Computed values

Crystal & Symmetry & System & Theory & Remark & Result & measured \\
\hline
ordered Sc2Se1.5Te1.5 & P2/m & - & PBE+rVV10L & doubtful: it includes the strain energy of another functional's geometry & formation energy per atom -1.39 eV per atom & - \\
In1 O3 Sc1 & P3m1 & in the YScO3 lattice & GGA-PBE & - & electron band mass 0.31 m₀ & - \\
BaCaSn2O6 & I-42m & - & r2SCANh & - & calculated lowest direct bandgap 3.156 eV & - \\
trirutile lithium hexafluorotitanate & - & uniaxial [100] strain of -0.5% & GGA-PBE & - & total (electronic + ionic) dielectric constant 10.8 & - \\
Mg1 O4 Sn1 Zn2 & P-42m & uniaxial [001] strain of -1.6% & PBE+D3 & - & electron band mass 0.40 m₀ & - \\
ZrNbMo2Si4 & Pmmm & - & PET-OMat-S (machine-learned potential) & without LO-TO splitting & maximum zone-center phonon frequency (no LO-TO splitting) 402 cm^-1 & - \\
wurtzite mercury selenide & - & in the CdSe lattice & PBE+D3(BJ) & - & bulk modulus K 57 GPa & unstrained HgSe (zincblende, F-43m): bulk modulus = 50 GPa \\
Hf1 N2 V1 & P4/mmm & - & r²SCAN & doubtful & net spin moment 0.51 μ_B/atom & - \\